Calculated properties

- L10 NiPd(201): GGA-PBEsol work function 4.9 eV
- CuRuO5 in P21212: r²SCAN+rVV10 volume 11 Å³/atom
- monoclinic ScS2 in P2/c, #13: r2SCAN meta-GGA volume 22 Å³/atom
- W3O5 in C2/m: r2SCAN meta-GGA net moment 0.0 μB/atom
- Rh2O3(II)-type Fe2O3 in Pbcn: r²SCAN+U+rVV10 energy of formation -1.7 eV/atom; vs measured: Fe2O3 (α, R-3c): formation enthalpy = -824.2 kJ/mol (298 K)
- triclinic Cu3ScO3 in P-1, #2: r²SCAN+rVV10 density 5.28 g/cm³, energy above competing phases 84 meV/atom, cohesive energy 5.25 eV/atom
- orthorhombic OsSbTe in Pbca, #61: r²SCAN+rVV10 shear modulus 92 GPa, Young's modulus 223 GPa
- brannerite-type magnesium metavanadate(111): r2SCAN meta-GGA surface energy 0.7 J/m2
- Mn2Co3 in R-3m, (0001) surface: r2SCAN meta-GGA surface energy 2.4 J/m2
- monoclinic Cu3VO6 in C2/m, #12: r2SCAN meta-GGA largest atomic moment 0.93 μB, magnetisation 0.44 T, lead of parallel spins over the best other order 1 meV per magnetic atom
- orthorhombic CuPdO2 in Pmmm, #47: r2SCAN meta-GGA largest atomic moment 0.51 μB, magnetisation 0.00 T, size of the spin polarisation at Fermi level 0.00 %, lead of parallel spins over the best other order -31.6 meV per magnetic atom
- MnFe3B2 in Fmm2: r2SCAN meta-GGA largest atomic moment 2.63 μB, magnetisation 2.01 T, size of the spin polarisation at Fermi level 24 %, lead of parallel spins over the best other order 85 meV per magnetic atom
- hexagonal MgBe2AlP3 in P63mc, #186: r2SCAN meta-GGA density 2.40 g/cm³, cohesive energy 3.85 eV/atom
- cubic BaF2 in Fm-3m, (111) surface: r2SCAN meta-GGA ionization energy 7.6 eV
- orthorhombic Tb2CuO4 in Cmce, #64: r²SCAN+U (remark: 4f moments left out) largest atomic moment 0.57 μB, magnetisation 0.00 T, lead of parallel spins over the best other order -159 meV per magnetic atom
- tetragonal Mn7Ir4Ga in I-4m2, #119: r2SCAN meta-GGA net moment 0.3 μB/atom
- tetragonal Se4O4 in I4, #79: r²SCAN+rVV10 net moment 0.0 μB/atom
- SrCaMoO5 in P21/c: r2SCAN meta-GGA density 4.79 g/cm³, energy above competing phases 68 meV/atom, cohesive energy 5.78 eV/atom
- tetragonal Fe2RuO6 in P42/mnm, #136: r²SCAN+U volume 10 Å³/atom
- monoclinic Hf2WO7 in P21/c, #14: r²SCAN+rVV10 net moment 0.0 μB/atom
- tetragonal Ba2HfNbTe6 in P4/mmm, #123: r2SCAN meta-GGA computed band gap 0.0 eV
- orthorhombic ZrO(NO3)2 (zirconyl nitrate) in Pna21, #33: r²SCAN+rVV10 energy of formation -1.3 eV/atom
- cubic V2SiS4 in Fd-3m, #227: r2SCAN meta-GGA net moment 0.0 μB/atom
- Y2ZrGeSe6 in Fdd2, no spin: r²SCAN+rVV10 energy of formation -1.6 eV/atom
- La2FeS4 in Pbam: r²SCAN+rVV10 density 4.67 g/cm³, energy above competing phases 127 meV/atom, cohesive energy 5.51 eV/atom; vs measured: La2FeS4 (monoclinic superstructure): density = 4.98 g/cm³ (X-ray density, X-ray diffraction)
- Hg6TiV2S6 in R-3: r2SCAN meta-GGA volume 22 Å³/atom
- Li5Cd4Al2VS12 in C2: r2SCAN meta-GGA density 3.10 g/cm³, energy above competing phases 20 meV/atom, cohesive energy 3.63 eV/atom
- orthorhombic InGeO in Cmme, #67: r2SCAN meta-GGA density 5.60 g/cm³, energy above competing phases 18 meV/atom, cohesive energy 4.05 eV/atom
- triclinic Ba2Fe2O5 (dibarium ferrite) in P1, #1, (01-1) face: r2SCAN meta-GGA surface energy 0.8 J/m2
- tetragonal ZrSi6 in I41/amd, #141: r2SCAN meta-GGA energy of formation 0.0 eV/atom
- Fe3BO6 in Pnma: r²SCAN+U shear modulus 94 GPa, Young's modulus 244 GPa
- LiB2C5N in Amm2: HSE06 hybrid DFT computed least direct gap 0.72 eV